With HSE06 on r2SCAN+rVV10 geometries, we obtain for a 180°-twisted ZrSe2 bilayer with AbC AcB stacking (at +4% biaxial strain, sites lettered from the bottom, anions in capitals) (remark: not checked against measurements) an average electrostatic potential at the top-layer atoms relative to the bottom-layer atoms of 16.1 mV.

Calculations on the gas-phase dissociative ionization e⁻ + Mg(iPr-amd)2 → Mg(iPr-amd) + iPr-amd⁺ (rearranged) + 2 e⁻ (iPr-amd: N,N'-diisopropylacetamidinato) with ωB97M-V//ωB97X-D3(BJ) (remark: not checked against measurements) yield a thermochemical threshold Eth(0 K) of 10.19 eV.

With r2SCAN+rVV10, we obtain for wurtzite ZnO alloyed with Mg at 25% of cation sites, with Mg filling contiguous (0001) planes in turn (stress-free, Zn36Mg12O48 cell) a mean Born effective charge of Mg, ⊥ c of 1.80 e, a Z*33(Mg), mean, with axis 3 along c of 2.22 e, a mean Born effective charge of Zn, ⊥ c of 2.08 e, a Z*33(Zn), mean, with axis 3 along c of 1.98 e, a mean Born effective charge of O, ⊥ c of -2.01 e and a Z*33(O), mean, with axis 3 along c of -2.04 e.

Calculations on an isolated Al⁰–Co⁰ atom pair (lowest electronic state found, spin-unrestricted) with scalar-relativistic r2SCAN yield a net unpaired electron count at an internuclear distance of 0.15 Å of 2, a net unpaired electron count at an internuclear distance of 0.2 Å of 2, a net unpaired electron count at an internuclear distance of 0.25 Å of 2, a net unpaired electron count at an internuclear distance of 0.3 Å of 0.00, a net unpaired electron count at an internuclear distance of 0.35 Å of 0.00 and a net unpaired electron count at an internuclear distance of 0.4 Å of 0.00.